Crystal	Space group	System	Functional	Remark	Result
monoclinic LiCaMgSiN3	C2/m, No. 12	-	r2SCAN	-	single-crystal elastic constant C11 225 GPa; single-crystal elastic constant C12 68.6 GPa; single-crystal elastic constant C13 53.6 GPa; single-crystal elastic constant C22 187 GPa; single-crystal elastic constant C23 48.5 GPa; single-crystal elastic constant C33 248 GPa
BaPt2Al2	P21/c	-	r2SCAN	-	Ba 5d contribution to N(E_F) in states per eV per Ba atom 0.49; Pt 5d contribution to N(E_F) in states per eV per Pt atom 0.16; Al 3p contribution to N(E_F) in states per eV per Al atom 0.44
tetragonal HfRh5Al4	P4/mmm, No. 123	-	r2SCAN	-	real part of the dielectric function at 633 nm -1.1; ε_2 at 633 nm 16
triclinic C11H20N2O3	P1, No. 1	-	r²SCAN+rVV10	-	single-crystal elastic constant C11 21.4 GPa; single-crystal elastic constant C12 13.7 GPa; single-crystal elastic constant C13 8.0 GPa; single-crystal elastic constant C22 38.3 GPa; single-crystal elastic constant C23 10.0 GPa; single-crystal elastic constant C33 17.8 GPa
orthorhombic ScMg5	Cmmm, No. 65	-	r2SCAN	-	interband part of Im ε(ω) at a photon energy of 0.5 eV 96; interband part of Im ε(ω) at a photon energy of 0.75 eV 67; interband part of Im ε(ω) at a photon energy of 1 eV 37; interband part of Im ε(ω) at a photon energy of 1.25 eV 25; interband part of Im ε(ω) at a photon energy of 1.5 eV 20; interband part of Im ε(ω) at a photon energy of 2 eV 20
triclinic C12H12BiCl3N2	P-1, No. 2	-	r2SCAN	-	electronic band gap at the r2SCAN level without SOC 3.53 eV
monoclinic Ac4TiO4Se4	C2/m, No. 12	-	r²SCAN shifted to the HSE06 gap	-	n(0) 2.40; electronic dielectric constant 5.77; refractive index at 589 nm 2.65; zero-frequency electronic birefringence Δn(0) 0.332; birefringence at 589 nm 0.738; energy at which direct absorption first reaches 1 per micrometre 1.61 eV
monoclinic Sr2AlGe2	C2/m, No. 12	-	r2SCAN	-	lightness in the CIE L*a*b* color space 71; a* 0.00; CIELAB b* -1; chroma (C*_ab) 1
monoclinic Ta2Nb5	C2/m, No. 12	-	r2SCAN	-	single-crystal elastic constant C11 226 GPa; single-crystal elastic constant C12 170 GPa; single-crystal elastic constant C13 154 GPa; single-crystal elastic constant C22 233 GPa; single-crystal elastic constant C23 145 GPa; single-crystal elastic constant C33 250 GPa
monoclinic LaTiOSe2	C2/m, No. 12	-	r2SCAN	-	mean net atomic charge of La from Bader analysis 2.00 e; mean net atomic charge of Ti from Bader analysis 1.69 e; mean net atomic charge of O from Bader analysis -1.35 e; mean net atomic charge of Se from Bader analysis -1.17 e
hexagonal LaCuGe	P-6m2, No. 187	-	r2SCAN	-	real part of the dielectric function at 633 nm 4.4; ε_2 at 633 nm 13
trigonal BaSrH3Br	P3m1, No. 156	-	r2SCAN	-	valence-band separation E_v1 − E_v2 2.45 eV
monoclinic Cs4Np3Si4O17	C2/m, No. 12	-	r²SCAN shifted to the HSE06 gap	-	computed onset–gap separation (E_onset − E_gap) 0.00 eV; energy at which direct absorption first reaches 10 per micrometre 0.92 eV; α at 589 nm (direct transitions only) 2.7 per μm
Ta2Fe3Rh	P63/mmc	-	r2SCAN	-	Ta 5d contribution to N(E_F) in states per eV per Ta atom 1.15; Fe 3d contribution to N(E_F) in states per eV per Fe atom 0.61; Rh 4d contribution to N(E_F) in states per eV per Rh atom 0.65
rhombohedral Rh2PdSn4	R-3m, No. 166	-	r2SCAN	-	ρλ along the worst axis 29.8 ×10⁻¹⁶ Ω m²
cubic EuRu4P12	Im-3, No. 204	-	r2SCAN	metallic, and in good metals electrons carry most of the heat	bulk/shear modulus ratio 1.61; longitudinal sound velocity 7.28 km s⁻¹; v_t 4.24 km s⁻¹; mean sound speed 4.70 km s⁻¹; Debye temp. 562 K; minimum lattice thermal conductivity κ_min 1.4 W/mK
La3IrAl3Sn2	P-62m	119Sn Mössbauer spectrum	r2SCAN	-	Sn isomer shift relative to CaSnO3 or SnO2 1.94 mm/s; Sn quadrupole splitting 1.73 mm/s; V_zz at the Sn nucleus -20.8 ×10²¹ V/m²; asymmetry parameter of the electric field gradient at Sn 0.00
monoclinic MnPO4 (manganic phosphate)	C2/c, No. 15	-	r²SCAN+U	-	separation of the two highest valence bands in the VBM spin channel 0.00 eV
rhombohedral HfAu4Al3	R-3m, No. 166	-	r2SCAN	-	spectral width of the hyperbolic regime 0.00 eV; mean imaginary part of the interband dielectric function from 800 to 2500 nm 47
tetragonal Y2Pd3PtAl4	P-4m2, No. 115	-	r2SCAN	-	reflectance at a wavelength of 450 nm 44 %; reflectance at a wavelength of 550 nm 58 %; reflectance at a wavelength of 633 nm 71 %; reflectance at a wavelength of 650 nm 72 %
TlCuF3	I4/mcm	-	r²SCAN+U	-	distance to the convex hull 0.0 meV per atom; mass density 7.52 g/cc; formation energy E_f calculated with spin–orbit coupling (SOC) -1.898 eV/atom
tetragonal Ba2MgGa3Sn4	P-4m2, No. 115	-	r2SCAN	-	interband part of Im ε(ω) at a photon energy of 3 eV 17; interband part of Im ε(ω) at a photon energy of 5 eV 4.8
orthorhombic Cs2AgCrS4	Fddd, No. 70	-	r²SCAN+rVV10	-	computed energy gap 0.00 eV
trigonal NaMg(SO4)2	P-3m1, No. 164	-	r2SCAN	-	minimum S–O interatomic distance 1.47 Å; minimum Mg–O interatomic distance 2.03 Å; minimum Na–O interatomic distance 2.58 Å
monoclinic Li4Y3VO8	C2, No. 5	-	HSE06	-	largest magnitude of the magnetisation integrated over one V-centred atomic sphere 1.57 μ_B
CsTb5S8	C2/m	-	r²SCAN+rVV10	-	minimum Tb–S interatomic distance 2.66 Å; minimum Cs–S interatomic distance 3.64 Å
monoclinic Ca2SiS4 (calcium thiosilicate)	P21/m, No. 11	-	HSE06	-	computed energy gap 3.54 eV
PuOs2	P63/mmc	-	r2SCAN	-	Fermi-level density of states g(E_F) in the presence of SOC 1.12 per eV per atom
YCo2AlC	Cmcm	-	r2SCAN	-	lightness in the CIE L*a*b* color space 76; a* 0.00; CIELAB b* 2; chroma (C*_ab) 2
Sr3GeCl2	Immm	-	r²SCAN+SOC	-	valence-band spin splitting 0.00 meV; α (VB spin splitting) 0.00 eV Å; CB spin splitting 0.00 meV; SOC-induced spin-splitting parameter α (conduction band) 0.00 eV Å
monoclinic MnSO3·3H2O	P21/c, No. 14	-	r²SCAN+U+rVV10 shifted to the HSE06 gap	-	energy at which direct absorption first reaches 1 per micrometre 6.30 eV; computed onset–gap separation (E_onset − E_gap) 0.08 eV; energy at which direct absorption first reaches 10 per micrometre 6.95 eV; α at 589 nm (direct transitions only) 0.00 per μm; theoretical maximum power conversion efficiency of a 0.5 μm thick solar cell from direct absorption 0.0 %
orthorhombic SrCaPdSi3	Fmmm, No. 69	-	r2SCAN	-	V_zz at the Sr nucleus -2.80 ×10²¹ V/m²; asymmetry parameter of the electric field gradient at Sr 0.69; absolute value of the nuclear quadrupole coupling constant of strontium 20.7 MHz; highest pure quadrupole resonance frequency of strontium 3.31 MHz; V_zz at the Ca nucleus 0.76 ×10²¹ V/m²; asymmetry parameter of the electric field gradient at Ca 0.83